{"formula": "hexagonal WMoS4", "sg": "#187", "case": "neutral antisite molybdenum on the sulfur sublattice (Mo_S) (next to 3 Mo), supercell of 24 atoms", "xc": "PW91", "net spin moment of the cell [μB]": 2, "largest spin moment on one atom [μB]": 1.665}
{"formula": "trigonal Zn3STe2", "sg": "#156", "xc": "GGA-PBE", "remark": "doubtful: it includes the strain energy of another functional's geometry", "formation energy [eV/atom]": -0.42}
{"formula": "tetragonal La2NiZnSb4", "sg": "#115", "case": "neutral antisite zinc on the antimony sublattice (Zn_Sb) (site 2 of 3), 32-atom supercell, elemental reference states", "xc": "PET-OMat-S (machine-learned potential)", "formation energy [eV]": 0.79}
{"formula": "tetragonal YCuAsP", "sg": "#129", "xc": "GGA-PBEsol", "density of states within about 0.4 eV of the Fermi level [states/eV per atom]": 0.222}
{"formula": "(0001) trigonal Te surface", "case": "slab thickness = 6.0 Å", "xc": "GGA-PBEsol", "ionization energy [eV]": 5.58, "experimental value": "Te (P3121): ionisation energy 4.9 eV (photoemission threshold)"}
{"formula": "hexagonal V2SiN2S2", "sg": "#187", "case": "carbon substitutional on nitrogen (C_N) (3-fold site), -2.4% biaxial strain in the (0001) plane (indexed on the ordered cell), 1 in 8", "xc": "r²SCAN", "remark": "doubtful: it includes the strain energy of another functional's geometry", "substitution energy [eV]": 1.64}
{"formula": "(100) tetragonal SrZnNF surface", "sg": "#129", "case": "slab thickness = 3.7 Å", "xc": "HSE06@PBE", "electron affinity [eV]": 1.96}
{"formula": "YSc2Al3N6", "sg": "Cm", "case": "neutral N vacancy (site 1 of 6), 24-atom cell", "xc": "HSE", "remark": "doubtful", "computed widest gap near the Fermi level [eV]": 1.128, "net spin moment of the cell [μB]": 0.250, "largest spin moment on one atom [μB]": 0.034}
{"formula": "cubic Ag3PO4", "sg": "#218", "case": "neutral hydrogen interstitial defect (H_i), supercell of 32 atoms", "xc": "GGA-PBEsol", "remark": "doubtful: the moment doesn't fit the electron count, so bands are partly filled on this k-mesh", "net spin moment of the cell [μB]": 0.527, "largest spin moment on one atom [μB]": 0.057}
{"formula": "(11-20) trigonal WAlN2 surface", "sg": "#156", "case": "slab thickness = 6.0 Å", "xc": "GGA-PBE", "ionization energy [eV]": 3.81}
{"formula": "(010) orthorhombic Ta2NbCN2 surface", "sg": "#38", "case": "slab thickness = 4.6 Å", "xc": "GGA-PBE", "work function [eV]": 4.38}
{"formula": "(100) orthorhombic InAl2PAs2 surface", "sg": "#44", "case": "slab thickness = 8.2 Å", "xc": "rSCAN", "ionization energy [eV]": 5.63}
{"formula": "monoclinic Zn4S3Se", "sg": "#6", "case": "gallium substitutional on zinc (Ga_Zn) (site 3 of 4), 12.5% Ga doping", "xc": "GGA-PBE", "lattice constant a [Å]": 6.408, "lattice constant b [Å]": 3.940, "lattice constant c [Å]": 6.846, "mean distance from the doped site to its 4 nearest neighbours [Å]": 2.511, "change in volume per atom [%]": 2.782}
{"formula": "(100) FeB-type HfSi surface", "sg": "#62", "case": "slab thickness = 3.4 Å", "xc": "r²SCAN", "work function [eV]": 3.02}
{"formula": "(010) orthorhombic TaTi2C3 surface", "sg": "#71", "case": "slab thickness = 8.8 Å", "xc": "GGA-PBEsol", "remark": "doubtful: it includes the strain energy of another functional's geometry", "surface energy [J/m2]": 1.85}
{"formula": "rhombohedral K5CuSb2", "sg": "#166", "xc": "PBE+D3(BJ)", "volume [Å³/atom]": 34.3}
{"formula": "rhombohedral MnVN2", "sg": "#166", "xc": "GGA-PBE", "net magnetic moment [μB/atom]": 0.85}
{"formula": "tetragonal SnCuO2", "sg": "#99", "case": "ultrathin sheet, 1-layer-thick film", "xc": "DFT-LDA", "remark": "doubtful", "work function [eV]": 5.13}
{"formula": "wurtzite ZnTe", "sg": "P63mc", "case": "(10-10) surface, 3.8 Å film", "xc": "GGA-PBE", "ionization energy [eV]": 5.42, "experimental value": "ZnTe (cubic): ionisation energy 5.76 eV (298 K, photoelectric threshold)"}
{"formula": "(001) β-FeB surface", "case": "slab thickness = 4.0 Å", "xc": "BLYP", "net magnetic moment [μB/atom]": 1.01}
{"formula": "tetragonal CuGaS2", "sg": "#123", "case": "neutral antisite copper on the sulfur sublattice (Cu_S) (next to 2 Cu and 4 Ga), 32-atom supercell, elemental reference states", "xc": "GGA-PBE", "remark": "doubtful: it includes the strain energy of another functional's geometry", "formation energy [eV]": 2.13}
{"formula": "rhombohedral SbI3", "sg": "R-3", "case": "sheet, 1 layer", "xc": "r2SCAN+D3(BJ)", "mean electron effective mass [m_e]": 0.43}
{"formula": "orthorhombic In3P2Sb", "sg": "#21", "case": "silicon substitutional on phosphorus (Si_P) (site 1 of 3), 25% Si doping", "xc": "SCAN", "computed gap between filled and empty levels [eV]": 0.000}
{"formula": "CrBr2Cl", "case": "sheet", "xc": "GGA-PBEsol", "formation energy [eV/atom]": -1.02}
{"formula": "rhombohedral NbSSe", "sg": "#160", "case": "ultrathin sheet, 3 layers thick", "xc": "PBE+D3(BJ)", "remark": "doubtful", "work function [eV]": 5.64}
{"formula": "rhombohedral GeSi9", "sg": "#160", "xc": "PET-MAD-S 1.6 (machine-learned potential)", "formation energy [eV/atom]": 0.00}
{"formula": "monoclinic LiNiP2O7", "sg": "#5", "case": "neutral oxygen monovacancy (V_O) (site 4 of 4), 33-atom supercell, elemental reference states", "xc": "r²SCAN", "formation energy [eV]": 1.04}
{"formula": "(11-20) rhombohedral BaCeO2F2 surface", "sg": "#160", "case": "slab thickness = 4.1 Å", "xc": "GGA-PBE", "surface energy [J/m2]": 0.37}
{"formula": "orthorhombic Hf3AlN", "sg": "#63", "case": "carbon substitutional on nitrogen (C_N), 1 out of 6", "xc": "MACE-MPA-0 (machine-learned potential)", "substitution energy [eV]": 1.81}
{"formula": "orthorhombic Mg2Ag5", "sg": "#71", "xc": "SevenNet-0 (machine-learned potential)", "formation energy [eV/atom]": -0.09}
{"formula": "RuRh2CoAl4", "sg": "P4mm", "xc": "GGA-PBE", "density of states within about 0.4 eV of the Fermi level [states/eV per atom]": 0.340}
{"formula": "Li4SiO4", "sg": "Cmcm", "xc": "DFT-LDA", "mean electron effective mass [m_e]": 0.65}